rubidium cobalt oxide (Rb₃Co₄O₈) [P-4]
functional: r2SCAN+U
volumetric mass density: 3.94 g cm⁻³
formation energy with respect to competing phases: 65 meV atom⁻¹

bismuth tin telluride (Bi₂Sn₂Te₅) [P3m1]
functional: r2SCAN+rVV10
cell volume per atom: 34 Å3/atom

Pb₂O(TeO₃) [C2/m]
functional: r2SCAN
ΔEf: -1.2 eV atom⁻¹

sodium titanium fluoride (NaTiF₅) [P2₁/c]
functional: r2SCAN+rVV10
total magnetic moment per atom: 0.0 μB per atom